Computed values

bare cubic TaN(100), distorted, reaction Ru(dmbd)(CO)3 → C9H9O3Ru* + H* (by C-H scission, with the H going to the surface's N; Ru(dmbd)(CO)3 = tricarbonyl(2,3-dimethylbutadiene)ruthenium), 1.54 nm² cell; r²SCAN+rVV10 (remark: this method missed its lab check on barriers; a structure isn't fully relaxed; the ideal slab's distortion is peculiar to this cell); TS energy relative to separated reactants -1.61 eV
amorphous MoO₃ with 4.1 × 10¹⁴ OH/cm² (model of Mo native oxide), reaction [C5H4N]H* + Hf(NMe2)4 → [C5H4N]Hf(NMe2)3* + HNMe2 (Hf(NMe2)4 = tetrakis(dimethylamido)hafnium) at a full inhibitor layer of pyridine (bound by pyridine → C5H4N* + H*; 2.0 per nm²), supercell area of 1.46 nm²; rev-vdW-DF2//r²SCAN+rVV10 (remark: not checked against measurements; from a constrained structure, not a true saddle; its electronic state is in doubt; one patch of a glass that a learned potential made); TS energy relative to separated reactants -0.77 eV; activation energy Ea referenced to the adsorbed state 0.15 eV
W(110) (clean surface), reaction [C4H9S]* + HfCp2Me2 → Me* + [C4H9S]Hf(C5H5)2Me (HfCp2Me2 = bis(cyclopentadienyl)dimethylhafnium) at a full inhibitor layer of butanethiol (bound by BuSH → C4H9S* + ½ H2; 6.1 per nm²), supercell area of 1.48 nm²; rev-vdW-DF2//r²SCAN+rVV10 (remark: not checked against measurements; from a constrained structure, not a true saddle); TS energy relative to separated reactants 8.42 eV; activation energy Ea referenced to the adsorbed state 8.81 eV
Ru(0001) (clean surface), reaction [C3H4F3S]* + Ru(EtCp)2 → EtCp* + [C3H4F3S]Ru(EtCp) (Ru(EtCp)2 = bis(ethylcyclopentadienyl)ruthenium) at a full inhibitor layer of CF3C2H4SH (bound by CF3C2H4SH → C3H4SF3* + ½ H2; 5.7 per nm²), less one molecule per cell,, supercell area of 1.57 nm²; r²SCAN+rVV10 (remark: not checked against measurements; an inhibitor lifts off the surface, over an unknown barrier; includes a rearrangement of the surface; the reference layer relaxed to a lower form; the top may be a constrained point on the way into the layer); TS energy relative to separated reactants 3.48 eV